Simulation summary

compound  space group  case  functional  Seebeck coefficient with 10¹⁹ holes per cm³ at 300 K from the bands alone [μV/K]  conductivity mass with 10¹⁹ holes per cm³ at 300 K [mₑ]  complexity factor with 10¹⁹ holes per cm³ at 300 K  peak power factor with holes at 300 K for 10 fs [μW/(cm K²)]  peak power factor with holes at 300 K for 10 fs along the best axis [μW/(cm K²)]  ratio of the best axis's peak power factor with holes at 300 K to the worst axis's at that doping
ordered ZrSe<sub>1.5</sub>S<sub>1.5</sub>  #6  temperature: 300, bands: hse06, doping: 19  Boltzmann transport at a constant relaxation time (r²SCAN's bands fitted to HSE06's, without spin-orbit coupling)  282  0.45  2.8  7.9  20.7  32.6
Hf<sub>2</sub>SnN<sub>4</sub>  #227  temperature: 300, bands: hse06, doping: 19  Boltzmann transport at a constant relaxation time (r²SCAN's bands fitted to HSE06's, with spin-orbit coupling)  338  0.91  1.9  10.6  10.6  1.0